r2SCAN+rVV10 gives GaHg<sub>2</sub>CuS<sub>4</sub> [No. 121] a magnetic moment of 0.00 μ_B/atom. at 0 K, r2SCAN+rVV10 predicts that HoAl3Cl12 [P3112] has a maximum clamped Pockels coefficient r^S of 0.36 pm/V, a maximum n³r (clamped) of 1.4 pm/V and a maximum clamped electro-optic figure of merit n³r/ε (ε along the field) of 0.36 pm/V. r2SCAN predicts that Ba<sub>2</sub>CaB<sub>2</sub>O<sub>6</sub> [No. 12] has a κ<sub>ph</sub>,a (300 K, r2SCAN BTE) of 3.22 W/mK, a κ<sub>ph</sub>(300 K) parallel to b from the Peierls–Boltzmann equation at the r²SCAN level of 2.44 W/mK, a r2SCAN BTE lattice thermal conductivity along c at 300 K of 2.24 W/mK, a phonon MFP at 50% of cumulative κ<sub>L</sub> at 300 K from the Boltzmann transport equation with r2SCAN of 17.2 nm, a Tr(κ<sub>L</sub>)/3 of the isotopically pure material at 300 K (BTE, r2SCAN functional) of 2.67 W/mK and a Γ<sub>4ph</sub>/Γ<sub>total</sub> of heat-carrying phonons at 300 K (r2SCAN, BTE) of 12.9 %. r2SCAN+rVV10 gives CuYBaS<sub>3</sub> [No. 63] a theoretical band gap of 1.38 eV. AMSET without the carriers' screening of phonons (r2SCAN's bands fitted to HSE06's, with spin-orbit coupling) predicts that Li<sub>2</sub>SiSe<sub>3</sub> [No. 36] has a fraction of electron scattering due to polar phonons in the pure crystal at 600 K of 91 %, a thermoelectric power factor (PF) anisotropy ratio, best/worst axis, with electron doping optimised for the best axis (AMSET, T = 600 K) of 3.3, an AMSET-calculated best-axis power factor (PF) at 600 K, maximized over electron concentration of 11.0 μW/(cm K²), a σ (AMSET, n<sub>e</sub> = 10¹⁹ cm⁻³, T = 600 K) of 15 S/cm and an AMSET-calculated mobility at 600 K for an electron concentration of 10¹⁹ cm⁻³ of 10 cm2/V·s. r2SCAN gives YCoAl2 [Cmcm] a ρ of 4.75 g/cm3, an energy above the convex hull of competing phases of 16 meV atom⁻¹, a cohesive energy E<sub>c</sub> of 4.50 eV atom⁻¹ and a DOS at the Fermi level of 0.73 per eV per atom. r2SCAN's bands fitted to HSE06's (without spin-orbit coupling) predicts that Zn<sub>2</sub>Ba<sub>2</sub>Sb<sub>2</sub>O [No. 194] (temperature: 600, bands: hse06, carriers: holes, doping: 19) has an E<sub>g</sub> (HSE06) of the input bands of 1.10 eV. HSE06 predicts that double perovskite MgPb<sub>2</sub>TeO<sub>6</sub> [No. 225] has a theoretical minimum vertical gap between the valence and conduction bands of 4.22 eV. Boltzmann equation in r2SCAN, with Be's mass set to 24.3 predicts that CdBeSi<sub>2</sub>P<sub>4</sub> [No. 82] (temperature: 300, mass of: Be, mass: 24.3) has a share of κ<sub>lat</sub> due to interband phonon tunnelling at 300 K (r2SCAN, Boltzmann equation, mass substitution on one element) of 0.50 %, a relative weight of four-phonon processes in the scattering of heat-conducting phonons at 300 K after changing the mass of one atomic species (r2SCAN Boltzmann transport) of 5.6 %, a mean free path above which phonons carry half of the heat at 300 K (Boltzmann transport equation, r²SCAN, altered mass for one element) of 287.2 nm, a lattice thermal conductivity along the a axis at 300 K from the Boltzmann transport equation in r2SCAN with the atomic mass of one element changed of 20.07 W/mK, a b-axis lattice thermal conductivity at 300 K (BTE, r2SCAN) with the atomic mass of one element changed of 20.07 W/mK and a phonon thermal conductivity in the c direction at 300 K from the BTE with r2SCAN force constants and one element assigned a different mass of 18.92 W/mK. G0W0@r2SCAN gives InAu<sub>3</sub>Li<sub>6</sub> [No. 11] a G0W0 electron lifetime at 2 eV of 4.9 fs, a single-shot GW inelastic MFP of excited electrons at 2 eV of 3.4 nm, a single-shot GW inelastic MFP of excited electrons at 5 eV of 1.01 nm, a G0W0 hole lifetime at 2 eV of 5.8 fs and a hole IMFP at 2 eV (G0W0) of 2.9 nm. r2SCAN+rVV10 predicts that Sc<sub>3</sub>GeC [No. 221] has a G of 93 GPa and an elastic modulus (E) of 219 GPa. HSE06 gives calcium indate [No. 227] a theoretical minimum vertical gap between the valence and conduction bands of 3.58 eV, a theoretical band gap with SOC of 3.58 eV, a ρ of 5.57 g/cm3 and an energy above the convex hull of competing phases of -21 meV atom⁻¹. Experimentally, CaIn2O4 (Pnma) has a band gap of 3.2 eV (powder, approximate, RuO2-loaded photocatalyst). r2SCAN+rVV10 gives TbKO<sub>2</sub> [No. 194] an average volume per atom of 16.0 Å^3/atom. r2SCAN gives V<sub>3</sub>AlO<sub>9</sub> [No. 15] a formation energy per atom of -2.65 eV atom⁻¹. r2SCAN predicts that Sc4HfN5 [I4/mmm] has a magnetic moment of 0.00 μ_B/atom. HSE06 predicts that Hf<sub>4</sub>Ca<sub>3</sub>SrO<sub>12</sub> [No. 6] has a theoretical minimum vertical gap between the valence and conduction bands of 6.07 eV and a theoretical band gap with SOC of 5.99 eV. r2SCAN predicts that BaSe<sub>2</sub>S [No. 4] has a magnetic moment of 0.00 μ_B/atom. r2SCAN gives RuCoSc [No. 63] a ρ of 7.55 g/cm3, an energy above the convex hull of competing phases of 39 meV atom⁻¹, a cohesive energy E<sub>c</sub> of 5.35 eV atom⁻¹ and a DOS at the Fermi level of 0.82 per eV per atom. HSE06 predicts that SrGa2As2 [P21/c] has a theoretical minimum vertical gap between the valence and conduction bands of 1.75 eV. r2SCAN gives Ru<sub>2</sub>Dy<sub>5</sub>Te<sub>2</sub> [No. 64] a G of 24 GPa and an elastic modulus (E) of 65 GPa. r2SCAN predicts that a (103) slab of HfGeTe<sub>3</sub> [No. 62] has a surface energy γ of 0.06 J/m². r2SCAN predicts that Sr2Sn [Pnma] has a ρ of 4.25 g/cm3, an energy above the convex hull of competing phases of -65 meV atom⁻¹ and a cohesive energy E<sub>c</sub> of 3.04 eV atom⁻¹. When it is measured, the density is 4.29 g/cm³ (NiSiTi type, X-ray diffraction). r2SCAN+rVV10 gives Tc<sub>3</sub>NbHf<sub>2</sub> [No. 123] a middle principal plasma frequency normalised by the highest of 1, a solar absorptance α<sub>s</sub> (flat surface) of 40 %, a T<sub>vis</sub> (daylight, 10 nm thick film) of 21 %, a −Re(ε)/Im(ε) at a wavelength of 633 nm of 0.00, a reflectance (633 nm) of 45 % and an absolute reflectance anisotropy between polarizations at 633 nm of 0 points. HSE06 gives zinc aluminum telluride [No. 82] a theoretical minimum vertical gap between the valence and conduction bands of 2.52 eV. PBEsol gives ZnTi<sub>3</sub>O [No. 127] a bulk elastic modulus of 165 GPa. r2SCAN predicts that a (20-1) slab of Ta<sub>3</sub>Bi<sub>7</sub>O<sub>18</sub> [No. 12] has a surface energy γ of 0.65 J/m². r2SCAN predicts that Ca<sub>2</sub>SrSi<sub>6</sub> [No. 12] has an average volume per atom of 22.1 Å^3/atom. r2SCAN gives Pd<sub>7</sub>Fe<sub>5</sub> [No. 12] a bulk elastic modulus of 176 GPa. r2SCAN predicts that Ru<sub>2</sub>MgBa<sub>3</sub>O<sub>9</sub> [No. 194] has a magnetic moment of 0.00 μ_B/atom. strained cells' levels (r2SCAN, without spin-orbit coupling) predicts that InZnAsS [No. 160] has a deformation potential E<sub>def</sub> of the valence band of 3.6 eV. r2SCAN gives Cu<sub>2</sub>BaGe [No. 166] (spin-orbit: if heavy) a phonon-limited electrical resistivity at 300 K in the lowest-resistivity direction of 26.39 μΩ cm, an electrical resistivity anisotropy ratio (max/min) of 4.17, a ρ<sub>ph</sub>(77 K) from Ziman's formula (r2SCAN, with any SOC correction) of 7.95 μΩ cm, a r2SCAN phonon-limited temperature coefficient of resistivity α at 300 K with any correction for spin-orbit coupling of 0.341 % per K, a r2SCAN Drude scattering time τ of electrons at 300 K, including any SOC correction of 6.8 fs and a plasma frequency ω<sub>p</sub> (r²SCAN, with any spin-orbit correction) of 4.50 eV. HSE06 gives Nd2O2(CO3) [Cmcm] a κ<sub>lat</sub> (a axis, 300 K, HSE06 BTE) of 3.63 W/mK, a lattice contribution to the thermal conductivity along b at 300 K (Boltzmann transport, HSE06 hybrid functional) of 3.13 W/mK, a lattice thermal conductivity along the c axis at 300 K (BTE, HSE06) of 3.10 W/mK, a phonon mean free path at which the normalized cumulative κ<sub>L</sub> reaches 0.5 (BTE with HSE06, T = 300 K) of 22.1 nm, a HSE06-BTE average κ<sub>lat</sub> at 300 K with no isotope scattering of 3.31 W/mK and a fractional four-phonon scattering rate Γ<sub>4</sub>/Γ<sub>tot</sub> of heat-carrying phonons at 300 K from the HSE06 Boltzmann transport equation (BTE) of 18.2 %.